Calculated properties

[OFR2] Ti3SnN (Cmcm) (remark: doubtful: it includes the strain energy of another functional's geometry): formation enthalpy = -1.1 eV/atom
[EAM (force field)] Fe2Ni5Pd5 (Pmma), m/n superlattice, m = 2, n = 2: compression modulus = 158 GPa
[HSE] MnCrB4 (P6/mmm), 2 + 2 superlattice (remark: doubtful: it includes the strain energy of another functional's geometry): formation enthalpy = -0.1 eV/atom
[PET-OMAD-S (machine-learned potential)] ordered YSi1.5Ge1.5 (C2/m), m/n superlattice, m = 2, n = 2: atomic volume = 19 Å3/atom